Computed values

With SevenNet-0+D3(BJ) (machine-learned potential), we obtain for Cs2TeCl4I2 (I4/m) (remark: doubtful: it relaxed to a cell whose proportions differ from the given one's by over 8%; without LO-TO splitting) a highest Γ-point phonon frequency of 249 cm-1.

Calculations on TlCaSeCl (R3m) with AK13 yield an electron band mass of 2.02 m_0.

With LDA, we obtain for ZnPbSSe (P6_3mc) a harmonic average of the effective mass of holes over crystal directions of 0.356 m_0, a GH of 18.56 GPa, a polycrystalline Young's modulus (Hill) of 49.27 GPa, a C11 of 87.98 GPa and a C12 of 39.86 GPa.

With HSE06, we obtain for Ga3AlBP5 (Imm2) a calculated min. direct gap of 1.455 eV.

Calculations on ordered HgS0.8Te0.2 (I-4m2) with HSE06 yield an enthalpy of formation of -0.23 eV atom⁻¹.

Calculations on Ru3Cu3NbTa2Ti3 (Cmm2) with optB86b-vdW yield a density of states within about 0.4 eV of the Fermi energy of 0.713 states/eV per atom.

With HSE06, we obtain for CoSiO3 (Pmma) a magnetic moment per atom of 0.60 μ_B/atom.

With r2SCAN, we obtain for Ir2NbTiY (I-4m2) an ab-plane electron-phonon resistivity at 300 K of 23.67 uOhm cm, a c-axis electron-phonon resistivity at 300 K of 34.65 uOhm cm, a λ of 0.328 and an electronic mean free path ℓ at 300 K of 6.042 nm.